Calculations on Sn$_{2}$Pd$_{2}$Mg$_{5}$ (space group No. 64) with DFT (r2SCAN) yield a mean atoms-in-molecules (AIM) charge on Mg of 1.49 e, a mean atoms-in-molecules (AIM) charge on Pd of -2.49 e and a mean atoms-in-molecules (AIM) charge on Sn of -1.25 e. Calculations on W$_{7}$V$_{2}$ (space group No. 164) with DFT (r2SCAN) yield a plasma frequency of 6.27 eV, a √⟨v_F²⟩ of 7.84 ×10⁵ m/s, a λ × ρ$_{0}$ of 10.5 ×10⁻¹⁶ Ω m², a minimum unscreened plasma frequency of 6.02 eV, a ħω_p (max) of 6.40 eV and a resistivity × MFP along the best axis of 10.3 ×10⁻¹⁶ Ω m². Calculations on Nb$_{2}$CP MAX phase with DFT (r2SCAN) yield an ε″ (interband, 3 eV) of 15 and an ε″ (interband, 5 eV) of 11. Calculations on BiDy$_{2}$O$_{2}$ (space group No. 139) with DFT (r2SCAN) yield a per-atom electron population of the occupied Dy(5d) states of 1.4, an E$_{F}$-referenced center of mass of the occupied Dy 5d partial DOS of -4.62 eV, a per-atom electron population of the occupied Bi(6s) states of 1.8, an E$_{F}$-referenced center of mass of the occupied Bi 6s partial DOS of -10.68 eV, a per-atom electron population of the occupied Bi(6p) states of 3.7 and an E$_{F}$-referenced center of mass of the occupied Bi 6p partial DOS of -2.05 eV. With DFT (r2SCAN), we obtain for Sn$_{9}$Y$_{2}$Ca (space group No. 123) a reflectance (λ = 450 nm) of 72 %, a reflectance (λ = 550 nm) of 76 %, a reflectance (λ = 633 nm) of 77 % and a reflectance (λ = 650 nm) of 77 %. Calculations on Zn$_{4}$Pd$_{5}$Sc (space group No. 123) with DFT (r2SCAN) yield a real part of the dielectric function at 633 nm of -7.5 and an imaginary part of the relative permittivity at 633 nm of 10. Calculations on Pd$_{3}$NiGe$_{2}$ (space group No. 72) with DFT (r2SCAN) yield a closest Ni–Ge contact distance of 2.38 angstrom and a closest Pd–Ge contact distance of 2.43 angstrom. Calculations on BiFeAs$_{2}$O$_{8}$ (space group No. 119) with r2SCAN+U yield an electron effective mass m* of 23.00 m0. With r2SCAN+rVV10, we obtain for Au2TeS (space group Cm) a lightness (L*) of 75, a color coordinate a* of -1, a yellowness (b*) of 2 and a C*$_{ab}$ of 2. With r2SCAN shifted to the HSE06 gap, we obtain for 30R-zinc sulfide a zero-frequency electronic refractive index of 2.28, a high-frequency dielectric constant of 5.21, a RI at 589 nm of 2.37, a Δn(λ → ∞) of 0.004, a birefringence at 589 nm of 0.004 and a constringence of 20. Experiment gives ZnS (cubic, F-43m) a refractive index of 2.35 (at 633 nm, bulk). Experiment gives ZnS (phase not stated) an electronic permittivity of 5.2 (optical dielectric constant). Experiment gives ZnS (wurtzite, P63mc) a size of the birefringence of 0.004 (single crystal, at 1400 nm). With DFT (r2SCAN), we obtain for Co$_{7}$Gd$_{2}$ (space group No. 166) a logarithmic derivative of the magnetic moment with respect to volume of 0.37 and a bulk modulus under hydrostatic loading of 127 GPa. With DFT (r2SCAN), we obtain for La6AgGa5 (space group Immm) a resistivity–mean free path product along the worst axis of 36.4 ×10⁻¹⁶ Ω m². Calculations on Ti2MnGa (space group P4/mmm) with DFT (r2SCAN) yield a resistivity–mean free path product along the worst axis of 32.9 ×10⁻¹⁶ Ω m². With r2SCAN+rVV10 shifted to the HSE06 gap, we obtain for YNdK$_{2}$S$_{4}$ (space group No. 10) a n(589 nm, E ⊥ ab) of 2.17, a refractive index for 589 nm light polarised parallel to the b-axis of 2.31 and a refractive index at 589 nm for light polarized along a of 2.31. With hybrid DFT (HSE06), we obtain for NiMgCs$_{2}$Cl$_{6}$ (space group No. 164) a magnitude of the largest Ni magnetic moment within atomic spheres of 1.69 μB. Calculations on W$_{7}$Ta (space group No. 166) with DFT (r2SCAN) yield a resistivity–mean free path product along the worst axis of 12.1 ×10⁻¹⁶ Ω m². With DFT (r2SCAN), we obtain for Nb9Mo (space group P21/m) a formation energy of -0.03 eV per atom. With DFT (r2SCAN), we obtain for ScErS$_{3}$ (space group No. 62) a cell volume per atom of 21.0 Å^3/atom. With DFT (r2SCAN), we obtain for Ru$_{5}$Zr$_{4}$Y (space group No. 123) a bare Drude plasma energy of 4.45 eV, a lowest bare plasma energy over all polarisations of 4.13 eV, a lowest plasmon frequency of 11.47 eV, a solar absorptance of an opaque sample of 45 %, a visible light transmission (VLT) through a 10 nm film of 25 % and a hyperbolic spectral bandwidth Δ(ħω) of 0.00 eV. With r2SCAN+rVV10, we obtain for BaYbCdSbP (space group Cmc21) an E$_{F}$-referenced center of mass of the occupied Cd 4d partial DOS of -9.72 eV, a per-atom electron population of the occupied Sb(5s) states of 1.7, an E$_{F}$-referenced center of mass of the occupied Sb 5s partial DOS of -9.59 eV, a per-atom electron population of the occupied Sb(5p) states of 4.5, an E$_{F}$-referenced center of mass of the occupied Sb 5p partial DOS of -2.57 eV and a per-atom electron population of the occupied P(3p) states of 4.3. With hybrid DFT (HSE06), we obtain for SnCrAgS$_{3}$ (space group No. 63) a computed band gap E$_{g}$ of 1.04 eV. With DFT (r2SCAN), we obtain for titanium (Ti) (space group No. 69) a hyperbolic spectral bandwidth Δ(ħω) of 0.00 eV and an interband ε$_{2}$ averaged over 800–2500 nm of 31. With DFT (r2SCAN), we obtain for IrSc$_{3}$O (space group No. 167) a saturation magnetization of 0.081 T and a spin polarisation at the Fermi level of 1 %. Calculations on GaPt$_{2}$SrGe (space group No. 129) with DFT (r2SCAN) yield a cell volume per atom of 19.7 Å^3/atom. With r2SCAN+U, we obtain for Ni$_{2}$GdO$_{4}$ (space group No. 227) a volume-normalised absorption cross-section of a small spherical particle in water over 400–700 nm of 15 μm²/μm³ and a volume-normalised absorption cross-section of a small spherical particle in water over 700–1350 nm of 11 μm²/μm³. Calculations on thallium cadmium triiodide (TlCdI$_{3}$) (space group No. 62) with r2SCAN+rVV10 yield a ΔE$_{hull}$ of 2 meV atom⁻¹, an E$_{coh}$ of 2.33 eV per atom, a theoretical density of 6.44 g cm⁻³ and a DFT+SOC formation energy of -0.677 eV per atom. Calculations on Pt$_{2}$NiZr (space group No. 123) with DFT (r2SCAN) yield a mean atoms-in-molecules (AIM) charge on Zr of 1.87 e, a mean atoms-in-molecules (AIM) charge on Ni of -0.05 e and a mean atoms-in-molecules (AIM) charge on Pt of -0.91 e. With r2SCAN+rVV10, we obtain for In$_{2}$La$_{5}$Te$_{2}$ (space group No. 64) a computed fundamental gap including spin–orbit effects of 0.00 eV. Calculations on PuLiNaCl$_{5}$ (space group No. 15) with r2SCAN+rVV10 yield a magnitude of the spin contribution to the plutonium magnetic moment in the presence of SOC of 4.54 μB and a net spin moment with SOC of 4.86 μB per formula unit. With DFT (r2SCAN), we obtain for Al$_{2}$Cu$_{2}$Ni (space group No. 15) an ε″ (interband, 3 eV) of 16 and an ε″ (interband, 5 eV) of 9.3. Calculations on RhLa$_{2}$Ge$_{2}$ (space group No. 12) with DFT (r2SCAN) yield a per-atom electron population of the occupied La(5d) states of 2.1, an E$_{F}$-referenced center of mass of the occupied La 5d partial DOS of -2.15 eV, a per-atom electron population of the occupied La(4f) states of 0.2, an E$_{F}$-referenced center of mass of the occupied La 4f partial DOS of -1.57 eV, a per-atom electron population of the occupied Rh(4d) states of 8.3 and an E$_{F}$-referenced center of mass of the occupied Rh 4d partial DOS of -2.44 eV. With DFT (r2SCAN), we obtain for ZnPdNb (space group No. 63) a volume-normalised absorption cross-section of a small spherical particle in water over 400–700 nm of 16 μm²/μm³ and a volume-normalised absorption cross-section of a small spherical particle in water over 700–1350 nm of 3.6 μm²/μm³.